{"formula": "amorphous indium gallium zinc oxide with an atomic ratio of In:Ga:Zn = 1:2:1", "case": "Zn atom (neighbours O at 1.94, 1.96, 1.97 and 2.31 Å; H at 1.69 Å; nearest metal Zn at 3.10 Å; 1.69 Å from the defect) at interstitial H (charge 0; as H on metal; nearest metals Zn at 1.7 Å, Zn at 2.6 Å, Ga at 2.9 Å, Ga at 3.2 Å and Zn at 3.3 Å)", "xc": "LAK on r2SCAN geometries", "remark": "a learned potential made the glass; the structure isn't a minimum in HSE06; this form is never the stable one in HSE06", "net s spin on the atom (in its PAW sphere) [electrons]": -0.003, "net p spin on the atom (in its PAW sphere) [electrons]": 0.021, "net d spin on the atom (in its PAW sphere) [electrons]": 0.072}